[rev-vdW-DF2] W_Si in CoSi(100) (Co/Si-terminated, site depth 3.0 Å) (remark: this method missed its lab check on pure metals): E_seg (vs. equivalent site 4.4 Å deep, negative when this site is preferred) = -0.06 eV
[PBEsol on r2SCAN geometries] Cu (Fm-3m), Y on Cu's site at the intrinsic stacking fault on (111) (remark: not checked against measurements): E_seg at the site nearest the fault plane, negative for binding = -0.081 eV
[HSE06 on r2SCAN geometries] hexagonal GaN (gallium nitride) (No. 186), As substituting for Ga at the I1 intrinsic stacking fault on (0001), q = 0 (remark: not checked against measurements): E_seg at the site nearest the fault plane, negative for binding = -0.090 eV
[PBEsol on r2SCAN geometries] cubic Mo (molybdenum) (No. 229), substitutional V solute on the Mo site at a coherent (112) twin boundary (remark: not checked against measurements): E_seg at the site nearest the fault plane, negative for binding = 0.147 eV, segregation energy at the lowest-energy site near the fault (negative = bound) = 0.087 eV
[HSE06 on r2SCAN geometries] CdS (P63mc), interstitial Cu at the I2 stacking fault on (0001), charge +1 (remark: not checked against measurements): minimum segregation energy over sites in the planar fault, for the side of the polar fault on which the defect has the lower energy, negative if bound to the fault = -0.027 eV
[HSE06 on r2SCAN geometries (VASP)] cubic AlP (aluminum phosphide) (No. 216), Sn_P at the ISF on the (111) plane, q = -1 (remark: not checked against measurements; uncertain by about 0.005 eV from the potential step across the fault): dopant segregation energy at the site closest to the fault plane, taken from the side of the polar fault with the lower dopant energy, negative values meaning segregation is favored = -0.013 eV, minimum segregation energy over sites near the planar fault, for the side of the polar fault on which the defect has the lower energy, negative if bound to the fault = -0.018 eV
[PBEsol on rescaled r2SCAN geometries (VASP)] cubic Au (gold) (No. 225), Ca_Au at the ISF on the (111) plane (remark: not checked against measurements): E_seg at the site nearest the fault plane, negative for binding = -0.039 eV
[PBEsol on r2SCAN geometries] cubic Rh (rhodium) (No. 225), Al_Rh at the ISF on the (111) plane (remark: not checked against measurements): E_seg at the site nearest the fault plane, negative for binding = -0.154 eV
[rev-vdW-DF2] Ru occupying a single Si vacancy 0.6 Å below the δ-Ni2Si(100) surface with Ni termination, axis convention b < a < c (remark: this method missed its lab check on pure metals; reference state: metastable, as a structure with a displaced host atom lies lower): E_seg (vs. equivalent site 3.5 Å deep, negative when this site is preferred) = -0.31 eV
[RPBE on r2SCAN geometries] tetragonal MoSi2 (molybdenum disilicide) (No. 139), germanium on the silicon sublattice at the (110) stacking fault, displacement vector 1/4[1-11] (remark: not checked against measurements): E_seg at the site nearest the fault plane, negative for binding = 0.055 eV, segregation energy at the lowest-energy site near the fault (negative = bound) = -0.003 eV
[DFT-r2SCAN] W (Im-3m), Mg on W's site at the top of the slip by 1/2[11-1] on (112) (remark: not checked against measurements): E_seg at the site nearest the fault plane, negative for binding = -0.551 eV
[RPBE on r2SCAN geometries] cubic Ru (ruthenium) (No. 225), substitutional Nb solute on the Ru site at a coherent (111) twin boundary (remark: not checked against measurements): E_seg at the site nearest the fault plane, negative for binding = 0.052 eV, segregation energy at the lowest-energy site near the fault (negative = bound) = -0.056 eV
[r2SCAN (VASP)] GaAs (F-43m), Bi on As's site at the coherent twin boundary on (111), a rotation twin, charge 0 (remark: not checked against measurements): E_seg at the site nearest the fault plane, negative for binding = -0.030 eV
[BEEF-vdW on rescaled rev-vdW-DF2 geometries] Al_Sc defect in the topmost plane of the Sc-terminated (010) surface of ScSi, axes c < a < b (remark: the same calculation in rev-vdW-DF2 missed its lab check on pure metals; reference state: run without spin, though it may be magnetic): E_seg (vs. equivalent site 4.8 Å deep, negative when this site is preferred) = -0.46 eV
[RPBE on r2SCAN geometries] cubic Pt (platinum) (No. 225), substitutional Se solute on the Pt site at a coherent (111) twin boundary (remark: not checked against measurements; a lower structure may be missing): E_seg at the site nearest the fault plane, negative for binding = -0.106 eV
[r2SCAN (VASP)] SiC (P63mc), S on C's site at the stacking fault (4,1) on (0001), 4H polytype, Zhdanov numbers counted towards the Si face, charge 0 (remark: not checked against measurements; the charge may not stay on the guest; a lower structure may be missing): ΔE_seg = E(site nearest fault plane) − E(bulk hexagonal site) = -0.609 eV, minimum segregation energy near the stacking fault (bulk h-site reference, negative for binding) = -0.615 eV
[HSE06 on r2SCAN geometries] cubic Si (silicon) (No. 227), Co occupying an interstitial site at a (111) extrinsic fault, q = +1 (remark: not checked against measurements): segregation energy E_seg for the most favourable site at or adjacent to the fault (negative for binding) = -0.018 eV
[DFT-r2SCAN] Nb (Im-3m), Rh on Nb's site at the top of the slip by 1/2[1-11] on (110) (remark: not checked against measurements): E_seg at the site nearest the fault plane, negative for binding = 0.239 eV, segregation energy at the lowest-energy site near the fault (negative = bound) = 0.036 eV, Δγ per 1% of sites (dilute random solution estimate) = 17.9 mJ/m²
[RPBE on rescaled rev-vdW-DF2 geometries] substitutional Cl on one Si site 2.7 Å below the Si-terminated IrSi(011) surface, axis convention b < a < c (remark: the same calculation in rev-vdW-DF2 missed its lab check on pure metals; a whole plane shifted sideways, so it may depend on the slab's size; reference state: a whole plane shifted sideways, so it may depend on the slab's size): E_seg (vs. equivalent site 4.5 Å deep, negative when this site is preferred) = 0.51 eV
[HSE06 on r2SCAN geometries] cubic BN (boron nitride) (No. 216), interstitial Na atom at an intrinsic stacking fault (ISF) on (111), q = +1 (remark: not checked against measurements): minimum segregation energy over sites in the planar fault, for the side of the polar fault on which the defect has the lower energy, negative if bound to the fault = -1.979 eV
[HSE06 on r2SCAN geometries] hexagonal InN (indium nitride) (No. 186), Sn_In at the (0001) I2 stacking fault, q = +1 (remark: not checked against measurements): dopant segregation energy at the site closest to the fault plane, taken from the side of the polar fault with the lower dopant energy, negative values meaning segregation is favored = 0.115 eV, minimum segregation energy over sites near the planar fault, for the side of the polar fault on which the defect has the lower energy, negative if bound to the fault = -0.008 eV
[PBEsol on r2SCAN geometries] cubic Ir (iridium) (No. 225), Mn_Ir at the ISF on the (111) plane (remark: not checked against measurements; this method finds another magnetic state): E_seg at the site nearest the fault plane, negative for binding = -0.187 eV
[HSE06 on r2SCAN geometries (VASP)] cubic Ge (germanium) (No. 227), Zr_Ge at the ISF on the (111) plane, q = 0 (remark: not checked against measurements; a lower structure may be missing): E_seg at the site nearest the fault plane, negative for binding = -0.435 eV, segregation energy at the lowest-energy site near the fault (negative = bound) = -0.455 eV
[RPBE on r2SCAN geometries] cubic NiAl (nickel monoaluminide) (No. 221), niobium on an aluminum site at an antiphase domain boundary lying on (112), displacement vector 1/2[11-1] (remark: not checked against measurements): E_seg at the site nearest the fault plane, negative for binding = -0.421 eV